Calculated properties

rev-vdW-DF2//r2SCAN+rVV10 run on α-quartz SiO₂(0001) surface with 9.7 geminal OH groups per nm², etch step (*O)SiF3 + CH2F2(g) → *OCH2F + SiF4(g) (CH2F2 breaking the last Si-O back bond; once the site has reacted with 1 HF), 1.44 nm² slab model (remark: not checked against measurements) finished: reaction energy (from the separated reactants to the separated products) = 0.03 eV
PBE0-D3(BJ)//ωB97X-D3(BJ) run on intermediate minimum on the potential energy surface for the gas-phase ligand exchange MoH(O)₂Cl + AlH₃ → MoH₂(O)₂ + AlH₂Cl, on the singlet surface, with no reacting bonds present except the existing Mo–Cl and the new Mo–H (remark: not checked against measurements) finished: enthalpy at 298 K relative to the separated reactants = -169.4 kJ/mol
PBEsol run on a single Cu adatom on Re(0001) (remark: the same calculation in r2SCAN+rVV10 missed its lab check on barriers) finished: hopping diffusion barrier in the easiest direction = 0.201 eV
RPBE run on O3≡Ge• dangling bond near the GeO₂/Ge(001) interface, 3.7 Å into the amorphous GeO2 from interface 2, total charge 0, reaction: Ge-Cl + H2O → Ge-OH + HCl (remark: one path at one site in one model; an end point may not be fully relaxed; not checked against measurements) finished: energy of the initial state relative to the neutral passivated site alone and H2O in the gas = 0.58 eV, energy of the transition state relative to the neutral passivated site alone and H2O in the gas = 1.15 eV, energy of the final state relative to the neutral passivated site alone and H2O in the gas = -0.05 eV
optB88-vdW//rev-vdW-DF2 run on reaction Rh(cod)(Cp)* + O* → Rh(cod)* + cyclo[CH(O)CHCHCHCH]* on Rh(100), cod: 1,5-cyclooctadiene (remark: the same calculation in rev-vdW-DF2 missed its lab check; the path may rise further; the barrier may be too low, as DFT didn't follow the whole path; only an estimate, as no saddle converged) finished: activation barrier from the separately adsorbed reactants = 0.58 eV
harmonic transition-state theory on rev-vdW-DF2 run on reaction Ni(iPr-amd)2* → Ni(CH3CH(CH2)NC(CH3)NCH(CH3)CH3)(iPr-amd)* + H* on Al/Ni-terminated NiAl(110) precovered with 12.2 Al per nm², 1.64 nm² cell, iPr-amd: N,N'-diisopropylacetamidinate (remark: this method missed its lab check on clean surfaces' barriers; the surface itself rearranges; may be too fast, as any rise to the separated fragments isn't counted) finished: log10 of the forward rate constant in s⁻¹ (200 °C) = 1.2, log10 of the forward rate constant in s⁻¹ (300 °C) = 3.2, log10 of the forward rate constant in s⁻¹ (400 °C) = 4.6, log10 of the reaction probability per collision from the gas (300 °C) = 0.0
r2SCAN on HSE06 geometries run on AlN, complex formed by Mg replacing Al and B replacing Al (Mg_Al–B_Al), charge 0, spin 1/2, about Cs symmetry, nucleus: N with 1 B at 1.47 Å, 2 Al at 1.90 to 1.91 Å and 1 Mg at 2.12 Å, 3.26 Å from the atom with the most spin (remark: the sign means little, as η is near 1) finished: quadrupole coupling eQVzz/h of ¹⁴N = 1.05 MHz
r2SCAN+rVV10 on rescaled PBEsol geometries run on Ru (space group P6₃/mmc), atomic B adsorbate on the (0001)-oriented surface, unreconstructed, with the B step (close-packed, with a triangular microfacet), on the vicinal (01-19) surface with terraces 10.5 Å wide on average, between A and B steps in turn, one B per 8.1 Å of step (remark: this method missed its lab check) finished: binding energy to the step (from its best terrace site to its best step site, positive if it gathers at steps) = 0.23 eV, change in the step energy per length (on moving the B from the terrace to the step) = -28 meV/Å, log10 of the ratio of its best step site's occupancy to its best terrace site's (dilute Boltzmann estimate at 25 °C) = 3.9, log10 of the ratio of its best step site's occupancy to its best terrace site's (dilute Boltzmann estimate at 200 °C) = 2.4, log10 of the ratio of its best step site's occupancy to its best terrace site's (dilute Boltzmann estimate at 400 °C) = 1.7
DD-PBE0 on HSE06 geometries run on GaN, complex formed by Mn replacing Ga and B replacing Ga (Mn_Ga–B_Ga), charge -1, spin 5/2, about C1 symmetry, nucleus: Ga with 4 N at 1.91 to 1.96 Å, 3.25 Å from the atom with the most spin (remark: the isotropic part lacks core polarization) finished: isotropic ⁶⁹Ga hyperfine coupling a = 10.1 MHz, axial ⁶⁹Ga hyperfine coupling b (A∥ = a + 2b) = 0.60 MHz
HSE06-D3(BJ)//r2SCAN+rVV10 run on crystalline Ga₂O₃ (space group C2/m), etch reaction 1/2 Ga2O3(s) + 3 HCl(g) + CH3CN(g) → GaCl3(CH3CN)(g) + 1.5 H2O(g) (remark: only r2SCAN+rVV10 has a lab check's verdict) finished: overall reaction energy per atom removed = -1.04 eV
LC-ωPBE-D3(BJ)/SMD//B3LYP-D4 run on Mo–O bond cleavage in MoO₂(OH)-OMoO₂OH (a cluster model of MoO₃) by HF₂⁻ in aqueous solution, 3 added explicit waters, c(etchant) = 1 mol/L, via initial addition of the new group to the metal (remark: this method missed its lab check; includes the metal's uptake of water; the metal may hold too few waters; forms with a further bridge, which can be much lower, were left out) finished: Gibbs energy of the product complex relative to the separated reactants (25 °C) = -32.4 kJ/mol
r2SCAN run on indium zinc oxide (amorphous, 1 In per 2 Zn), O atom (neighbours Zn at 1.98 Å (which has 4 O), In at 2.12 Å (5 O), In at 2.21 Å (4 O); 3.75 Å from the defect) at an O vacancy holding one H (charge -1; as H on metal; the missing O was bonded to 3 In and 1 Zn; nearest metals In at 2.2 Å, In at 2.2 Å, Zn at 2.3 Å, In at 2.3 Å and In at 3.1 Å) (remark: not checked against measurements; a learned potential made the glass; it may ionize in a larger cell; metals trap two of the electrons, and in HSE06 such forms are almost never as stable as charge +1; without the cell's charged background, about 0.2 eV higher per unit of positive charge; with the core hole its sign may differ) finished: initial-state O 1s binding-energy shift (relative to its element's mean in the defect-free film) = -0.40 eV, initial-state O 1s binding-energy shift (relative to the same atom without the defect) = -0.42 eV
LAK on r2SCAN geometries run on indium zinc oxide (amorphous, 5 In per 1 Zn), H atom (neighbours Zn at 1.73 Å (which has 3 O), In at 2.13 Å (5 O), In at 2.28 Å (4 O); nearest O at 2.69 and 2.83 Å) at an O vacancy holding one H (charge +1; as H on metal; the missing O was bonded to 2 In and 2 Zn; nearest metals Zn at 1.9 Å, In at 2.2 Å, In at 2.3 Å, Zn at 2.7 Å and In at 3.8 Å) (remark: such values missed their lab check, which had only other elements; a learned potential made the glass) finished: quadrupole coupling C_Q of ²H = 0.033 MHz, field-gradient asymmetry η = 0.66
PBE0-D3(BJ)/SMD//B3LYP-D4 run on the aqueous cleavage of the Sn-O bond of Sn(CH3)(OH)2-OSn(OH)2CH3 (a cluster model of a tin-oxo resist) by HF, 3 further explicit waters, etchant at 1 mol/L, a path on which the metal first binds the new group (remark: this method missed its lab check; the change with temperature is unreliable; the metal has fewer neighbors than in many solids, so may react far more easily than its film; the metal may hold too few waters; ωB97M-V's barriers on metals are below measured ones; forms with a further bridge, which can be much lower, were left out) finished: log10 of the Eyring rate per bond in s⁻¹ (80 °C, 1 mol/L of etchant) = 9.4
HSE06 on r2SCAN+rVV10 geometries run on Al₀.₆₇Sc₀.₃₃N in the flat-layer P6_3/mmc-type hexagonal structure (planarity imposed), with Ca on 2.08% and Ti on 2.08% of cation sites, no applied stress, one SQS realization with cell contents Al₃₀Sc₁₆TiCaN₄₈ (remark: not checked against measurements) finished: highest filled level relative to the wurtzite phase's (aligned at the anions) = 1.23 eV, lowest empty level relative to the wurtzite phase's (aligned at the anions) = -0.40 eV
HSE06 on r2SCAN geometries run on amorphous In2O3, In atom (bonded to 5 O; 3.61 Å from the defect) at an O vacancy (charge 0; the missing O was bonded to 4 In; nearest metals In at 1.9 Å, In at 2.0 Å, In at 2.4 Å, In at 2.5 Å and In at 3.6 Å) (remark: such values missed their lab check, which had only other elements; a learned potential made the glass; it may ionize in a larger cell) finished: quadrupole coupling C_Q of ¹¹⁵In = 216 MHz
ωB97M-V//ωB97X-D3(BJ) run on gaseous InMe2(C2H4), name: (ethylene)dimethylindium (remark: not checked against measurements) finished: adiabatic electron affinity (the anion is in loosely held pieces) = 1.04 eV
ωB97M-V/SMD//B3LYP-D4 run on first transition state (TS1) for breaking the Si-N bond of the Si3N4 model cluster Si(OH)₃-NH₂ with NH₃ in water, 3 further explicit waters, etchant at 1 mol/L, associative path; at this point: Si-N forms finished: Si-N Wiberg bond order (bond to the leaving group) = 0.47, intrinsic atomic orbital charge on the central Si = 1.84 e, intrinsic atomic orbital charge on the leaving N = -0.77 e, Si-N Wiberg bond order (forming bond) = 0.16
PBEsol on HSE06 geometries run on MgO, Na replacing Mg (Na_Mg), charge 0, spin 1/2, about Cs symmetry, nucleus: Mg with 6 O at 2.02 to 2.13 Å, 2.13 Å from the atom with the most spin (remark: HSE06, which gave the structure, may spread the hole too far; its structure isn't quite that of the measured centre; the isotropic part lacks core polarization) finished: isotropic ²⁵Mg hyperfine coupling a = 2.01 MHz, axial ²⁵Mg hyperfine coupling b (A∥ = a + 2b) = -0.36 MHz
r2SCAN run on indium gallium oxide (amorphous, 3 In per 1 Ga), O atom (bonded to 4 In; to 5 In without the defect; 2.83 Å from the defect) at an O vacancy (charge 0; the missing O was bonded to 3 In and 1 Ga; nearest metals Ga at 1.6 Å, In at 2.0 Å, In at 2.3 Å, In at 2.7 Å and Ga at 3.4 Å) (remark: not checked against measurements; a learned potential made the glass; it may ionize in a larger cell; with the core hole its sign may differ) finished: initial-state O 1s binding-energy shift (relative to its element's mean in the defect-free film) = 0.10 eV, initial-state O 1s binding-energy shift (relative to the same atom without the defect) = 0.13 eV
DLPNO-CCSD(T)/CBS//B3LYP-D4 plus ωB97M-V/SMD solvation run on the aqueous cleavage of the Si-Sb bond of SiH2(OH)-SbH2 (a cluster model of antimony-doped silicon) by NH2O⁻, 3 further explicit waters, etchant at 1 mol/L, associative path (remark: this method missed its lab check; the change with temperature is unreliable) finished: log10 of the Eyring rate per bond in s⁻¹ (80 °C, 1 mol/L of etchant) = 6.6
G0W0@ωB97X-D3(BJ)//ωB97X-D3(BJ) run on gaseous pyrazole finished: binding energy of occupied level 1 (counted from the highest, with levels of like energy grouped) = 9.5 eV, binding energy of occupied level 2 (counted from the highest, with levels of like energy grouped) = 9.8 eV, binding energy of occupied level 3 (counted from the highest, with levels of like energy grouped) = 11.0 eV, binding energy of occupied level 4 (counted from the highest, with levels of like energy grouped) = 14.1 eV, binding energy of occupied level 5 (counted from the highest, with levels of like energy grouped) = 14.9 eV, binding energy of occupied level 6 (counted from the highest, with levels of like energy grouped) = 15.0 eV
PBEsol run on W (space group Im3̄m), Ag impurity on the (110) surface, (5 4 1̄) vicinal without reconstruction, Ag adatoms on 11.6 Å wide terraces separated by steps running along [11̄1], Ag–Ag spacing 8.2 Å parallel to the steps (remark: converged only to about 0.04 eV) finished: change in the work function from the clean surface's = -0.33 eV
r2SCAN ΔSCF on HSE06 geometries run on polar-oriented Al₀.₂₅Ga₀.₇₅N with SiO₂ overlayers, O atom (bonded to 1 Si at 1.60 Å and 1 Ga at 1.81 Å with an angle of 120°; 3.1 Å from the defect's centre; 1.0 Å into the amorphous SiO2 from the interface at the metal face (0001) of Al0.25Ga0.75N) at a Ga dangling bond (backed by three N) (charge -1; 0.2 Å into the Al0.25Ga0.75N from the interface at the metal face (0001) of Al0.25Ga0.75N) in a stack (remark: atoms' shifts narrowly missed their lab check; one small model of the interface) finished: core-level O 1s binding-energy shift (relative to the mean line inside the amorphous SiO2 without the defect) = -2.22 eV
DD-r2SCAN run on Si, complex formed by C at an interstitial site and a substitutional Au impurity (Cᵢ–Au_Si), total spin moment of 1 μB in the 0 charge state and 0 μB in the -1 charge state (remark: the spin is unsure; the same atoms are lower as another defect; may be a broken-symmetry spin state; such barriers missed their lab check, and real ones can be far lower) finished: Marcus capture barrier (electron capture at charge 0) = 0.77 eV
HSE06 + one-dimensional multiphonon theory run on monoclinic HfO₂ (space group P2₁/c), complex formed by H at an interstitial site and Ba replacing Hf (Hᵢ–Ba_Hf), total spin moment of 1 μB in the -2 charge state and 0 μB in the -3 charge state (remark: one charge is never the lowest (negative U); the host also self-traps holes; from an extrapolated curve; other routes probably dominate; such values missed their lab check badly, and real capture can be far faster) finished: direct multiphonon capture cross-section at 300 K (hole capture at charge -3) = 3.4e-16 cm², direct multiphonon capture cross-section at 150 K (hole capture at charge -3) = 2.2e-16 cm², direct multiphonon capture cross-section at 450 K (hole capture at charge -3) = 7.5e-16 cm², direct multiphonon capture coefficient at 300 K (hole capture at charge -3) = 2.3e-09 cm³/s, activation energy of the capture cross-section near 300 K (hole capture at charge -3) = 0.04 eV
binary-encounter-Bethe (BEB) theory on Hartree-Fock orbitals with an ωB97M-V threshold run on gaseous CHClBr, name: bromochloromethyl radical (remark: this method missed its lab check) finished: peak total electron-impact ionization cross section = 9.16 Å²
r2SCAN run on SiO₂ on Si₀.₇₅Ge₀.₂₅(001) strained to the silicon lattice, Si dangling bond (backed by two Si and one Ge, a model of the Pb1 centre) with added SH near the interface, 1.0 Å from interface 1 on the Si₀.₇₅Ge₀.₂₅ side (remark: one site in one model; the passivant also bonds to other atoms; its depth differs with its charge; this method missed its lab check) finished: S-H bond length (charge state 0) = 1.349 Å, harmonic S-H stretch wavenumber (charge state 0) = 2624 cm-1, anharmonic S-H stretch wavenumber (charge state 0) = 2527 cm-1, harmonic S-D stretch wavenumber (charge state 0) = 1884 cm-1, anharmonic S-D stretch wavenumber (charge state 0) = 1834 cm-1
RPBE//r2SCAN+rVV10 run on Ge(111), with one H on each top Ge atom, etch step (*Ge)SiH2(OH) + HCl(g) → *GeH + SiH2Cl(OH)(g) (HCl breaking the last Si-Ge back bond), 1.25 nm² cell (remark: r2SCAN+rVV10 missed its lab check on barriers) finished: activation barrier (from the adsorbed state) = 1.49 eV, transition-state energy (relative to the separated reactants) = 1.46 eV, reverse barrier (from the adsorbed products) = 2.14 eV
optB86b-vdW on r2SCAN geometries run on Si₂Zr (space group Cmcm), Ge impurity, chemical potentials bounded by the elemental phases or spontaneous vacancy formation, competing compounds not considered (remark: not checked against measurements) finished: equilibrium activation energy of diffusion as an interstitial, from its most stable site (Zr-rich) = 5.52 eV, equilibrium activation energy of diffusion as an interstitial, from its most stable site (Si-rich) = 4.52 eV
r2SCAN-D4//ωB97X-D3(BJ) run on CuI + CH₃OH → CuH(CH₃O)I (gas phase, oxidative addition) (remark: the same calculation in ωB97M-V missed its lab check on transition metals' reaction enthalpies; a species has a lower, rearranged form; a species is a high-lying triplet, not what would really form) finished: reaction enthalpy at 298 K = 114.0 kJ/mol
r2SCAN run on rutile GeO₂ (P42/mnm) with H at 2.08% of the O positions and a dopant density of 1.5 × 10²¹ /cm³, non-SOC calculation, ordered array of neutral impurities, host at its undoped r2SCAN lattice constants (remark: not checked against measurements) finished: Fermi level above the conduction band edge (undoped host with as many electrons in jellium) = 1.288 eV